{"compound": "amorphous SiO2 with 4.1 OH/nm²", "system": "HfCl4 adsorbed on a full inhibitor layer of pivalic acid (bound by tBuCOOH + OH* → C5H9O2* + H2O; 2.8 per nm²), less one molecule per cell,, 10 Pa gas pressure, 1.45 nm² cell", "method": "transition-state theory on ωB97M-V//r2SCAN+rVV10", "remark": "not checked against measurements; one patch of a glass that a learned potential made; the slab has a lower form; with estimated vibrations", "log10 of the equilibrium fractional coverage by the intact molecule, ignoring reactions (250 °C)": -1.0}